First-principles data

Bi2 In3 Sr2 [C2/m, no. 12] | optB88-vdW | average DOS within approximately ±0.2 eV of the Fermi level 0.476 states/eV per atom
Mo2 Nb1 (001) surface [I4/mmm, no. 139], d_slab = 9.5 Å | DFT (PBEsol) | average DOS within approximately ±0.2 eV of the Fermi level 1.641 states/eV per atom
BaIn3Bi2 [C2/m], (110) surface, 15.9 Å film | DFT (PBEsol) | average DOS within approximately ±0.2 eV of the Fermi level 0.387 states/eV per atom
Nb1 Ni4 P2 (001) surface [P4₂/mnm, no. 136], d_slab = 7.0 Å | r2SCAN meta-GGA | average DOS within approximately ±0.2 eV of the Fermi level 0.731 states/eV per atom
Pt2 Ti1 [Immm, no. 71] | DFT (PBEsol) | average DOS within approximately ±0.2 eV of the Fermi level 0.642 states/eV per atom | mean Fermi speed 4.343 10⁵ m/s | Hill shear modulus 93.54 GPa | modulus of elasticity (Hill average) 248.8 GPa | Poisson's ratio (Voigt–Reuss–Hill average) 0.330 | longitudinal sound speed in the polycrystalline material 4.767 km/s
Hf3 N1 Si1, thin (110)-oriented layer, thickness: approx. 10 Å, indexing: ordered cell, substitution: Ti for outermost Hf | HSE06 hybrid DFT | average DOS within approximately ±0.2 eV of the Fermi level 0.339 states/eV per atom | spin polarisation near the Fermi level -1.60 % | largest local magnetic moment (spin contribution) 0.533 μB
Ir1 Pd1 Sr4 (001) surface [C2/c, no. 15], d_slab = 12.8 Å | MS-B86bl | average DOS within approximately ±0.2 eV of the Fermi level 0.575 states/eV per atom
Co2 In1 Nb2 (101) surface [P4/mbm, no. 127], d_slab = 4.2 Å | r2SCAN meta-GGA | average DOS within approximately ±0.2 eV of the Fermi level 0.879 states/eV per atom
AuAg5 [P-62m] | HSE06 hybrid DFT | average DOS within approximately ±0.2 eV of the Fermi level 0.251 states/eV per atom
TiSi, (010) film, about 8 Å thick, with Ta for the outermost Ti | r2SCAN+rVV10 | average DOS within approximately ±0.2 eV of the Fermi level 0.646 states/eV per atom
Au1 Pt1 Sn2 Sr1, thin (100)-oriented layer, thickness: approx. 9 Å, indexing: ordered cell, substitution: Ge for outermost Sn | mBEEF (remark: doubtful) | average DOS within approximately ±0.2 eV of the Fermi level 0.517 states/eV per atom
ZrTiAs2 [P-3m1], (11-20) surface, 9.2 Å film | r2SCAN meta-GGA | average DOS within approximately ±0.2 eV of the Fermi level 0.626 states/eV per atom
Nb1 Pt2 (110) surface [Immm, no. 71], d_slab = 9.1 Å | HSE06 hybrid DFT | average DOS within approximately ±0.2 eV of the Fermi level 0.443 states/eV per atom
SmOF (samarium oxide fluoride) [R-3m, no. 166], (0001) facet, d_slab = 12.8 Å | DFT (PBEsol) | average DOS within approximately ±0.2 eV of the Fermi level 2.177 states/eV per atom | spin polarisation near the Fermi level 100 % | largest local magnetic moment (spin contribution) 4.974 μB
Mo2 Si6 Ta1 (110) surface [C2/m, no. 12], d_slab = 8.5 Å | DFT-LDA | average DOS within approximately ±0.2 eV of the Fermi level 0.460 states/eV per atom
VO (vanadium(II) oxide) [R-3m, no. 166], (11-20) facet, d_slab = 9.2 Å | DFT (PBEsol) (remark: doubtful) | average DOS within approximately ±0.2 eV of the Fermi level 0.650 states/eV per atom | spin polarisation near the Fermi level 21.94 % | largest local magnetic moment (spin contribution) 1.060 μB
NbAu4 [I4/m] | HSE06 hybrid DFT | average DOS within approximately ±0.2 eV of the Fermi level 0.632 states/eV per atom
Co2 Fe3 Ni1 (11-20) surface [P3m1, no. 156], d_slab = 6.1 Å | HSE06 hybrid DFT (remark: not the ground state; doubtful: the cells may be in different spin or electronic states, so their differences needn't come from the stated change) | average DOS within approximately ±0.2 eV of the Fermi level 0.234 states/eV per atom | spin polarisation near the Fermi level -9.58 %
Ru1 Sc2 Sn1 (110) surface [P4/mmm, no. 123], d_slab = 6.8 Å | HSE03 (remark: doubtful) | average DOS within approximately ±0.2 eV of the Fermi level 0.571 states/eV per atom
Sb1 Se4 Ti1 [C2/m, no. 12], nanosheet, 2-layer slab | HSE06+D3(BJ) | average DOS within approximately ±0.2 eV of the Fermi level 0.286 states/eV per atom
SrPtZn [P63/mmc], (11-20) surface, 8.7 Å film | HSE06 hybrid DFT (remark: doubtful) | average DOS within approximately ±0.2 eV of the Fermi level 0.268 states/eV per atom
Pd6 Si1 Zn1 (100) surface [I4/mmm, no. 139], d_slab = 8.1 Å | rev-vdW-DF2 | average DOS within approximately ±0.2 eV of the Fermi level 0.575 states/eV per atom
C1 Ir1 V2 [R3m, no. 160] | r2SCAN meta-GGA | average DOS within approximately ±0.2 eV of the Fermi level 0.509 states/eV per atom | mean Fermi speed 3.158 10⁵ m/s
Ta3NbV [C2/m], (100) surface, 6.6 Å film | HSE12s | average DOS within approximately ±0.2 eV of the Fermi level 1.155 states/eV per atom
SnSi4C3Ge2 [Imm2] | rev-vdW-DF2 | average DOS within approximately ±0.2 eV of the Fermi level 0.173 states/eV per atom
Ga2 In1 Rh1 Sc4 (11-20) surface [R-3m, no. 166], d_slab = 11.8 Å | DFT (PBEsol) | average DOS within approximately ±0.2 eV of the Fermi level 0.655 states/eV per atom
Fe3 Ga1 Ta2 (10-10) surface [P6₃/mmc, no. 194], d_slab = 12.5 Å | r2SCAN+rVV10 | average DOS within approximately ±0.2 eV of the Fermi level 0.785 states/eV per atom | spin polarisation near the Fermi level 33.43 % | largest local magnetic moment (spin contribution) 3.002 μB
Ba1 In1 Sr1 [F-43m, no. 216] | r2SCAN meta-GGA | average DOS within approximately ±0.2 eV of the Fermi level 1.336 states/eV per atom | mean Fermi speed 2.149 10⁵ m/s
rock salt gallium(III) phosphide (001) surface, d_slab = 7.6 Å | DFT (PBEsol) | average DOS within approximately ±0.2 eV of the Fermi level 0.542 states/eV per atom
BaMgIn3 [I-4m2], (100) surface, 7.2 Å film | r2SCAN meta-GGA | average DOS within approximately ±0.2 eV of the Fermi level 0.778 states/eV per atom
Ge1 Sc5 Te4 (100) surface [I4/m, no. 87], d_slab = 9.1 Å | optPBE-vdW | average DOS within approximately ±0.2 eV of the Fermi level 0.695 states/eV per atom
Co3Zn [P-6m2], (11-20) surface, 6.3 Å film | HSE12s (remark: doubtful: the cells may be in different spin or electronic states, so their differences needn't come from the stated change) | average DOS within approximately ±0.2 eV of the Fermi level 0.186 states/eV per atom | spin polarisation near the Fermi level 54.87 % | largest local magnetic moment (spin contribution) 2.340 μB